DFT results

1. amorphous SiO2 (1.4 free OH nm⁻²), one impact of a neutral 5 eV Cl atom, incident along the normal, on a line that passes 0.34 Å from O 0.6 Å below the top and 1.46 Å from Si 1.2 Å below the top, slab at 0 K, at the moment of the greatest force on the projectile: r2SCAN molecular dynamics (remark: the total energy wasn't well conserved; one trajectory, not a mean; a learned potential made the glass) projectile kinetic energy 2.28 eV
2. hydroxylated monoclinic HfO2(-111), with 2.3 terminal OH and 2.3 bridging OH per nm², C atom (in C12H29N3Ta; bonded to 3 H and C; one of 7 alike) of the adsorbed product of the step O-H* + Ta(NtBu)(NEt2)3 → O-Ta(NtBu)(NEt2)2* + HNEt2, coverage 0.76 per nm²: PBEsol ΔSCF on r2SCAN+rVV10 geometries (remark: its lab check passed, but had no case like this; the product may have lower forms) C 1s core-level binding energy (CLBE, from the surface's pre-adsorption vacuum level, aligned to one measured peak) 289.90 eV